Compound; Symmetry; Case; Theory; Result
FePdSbO6; P-31c, trigonal; at a temperature of 300 K; r2SCAN+U; "lattice contribution to the thermal conductivity 13 W/(m·K); κ_lat without phonon-isotope scattering 13 W/(m·K); lattice thermal conductivity including grain-boundary scattering (100 nm grains) 7.8 W/(m·K); thermal diffusivity due to phonons 4.5 mm²/s; volumetric specific heat at constant volume 2.78 MJ/(m³ K); specific-heat-weighted anharmonic phonon linewidth in percent of frequency 0.85"
rock-salt TbAs; -; electron carriers; HSE; "S at carrier concentration 1e+18 cm⁻³ and T = 300 K -6 uV/K; S at carrier concentration 1e+19 cm⁻³ and T = 300 K -6 uV/K; S at carrier concentration 1e+20 cm⁻³ and T = 300 K -7 uV/K; S at carrier concentration 1e+21 cm⁻³ and T = 300 K -13 uV/K"
SrMnP2O7; P21/c; at 600 K; r2SCAN+U; "third- to second-order force ratio F3/F2 in percent at classical thermal displacements 18; percentage contribution of four-phonon processes to the scattering of heat-carrying phonons 16; percentage of κ_lat carried by phonon coherences 42"
HgIn4P4S; R3m, rhombohedral; electron carriers; r2SCAN+SOC; "S at carrier concentration 1e+18 cm⁻³ and T = 300 K -181 uV/K; S at carrier concentration 1e+19 cm⁻³ and T = 300 K -59 uV/K"